Simulation summary

r²SCAN run on K2TeS2 [Cmc21] finished: formation energy = -0.97 eV per atom
r²SCAN run on Bi2ZnO4 [I222] finished: formation energy = -1.29 eV per atom
r²SCAN+rVV10 run on Nd2SbTe3 [P-4m2] finished: formation energy = -1.45 eV per atom
r²SCAN run on Tm2AlGe2 [P4/mbm] finished: formation energy = -0.78 eV per atom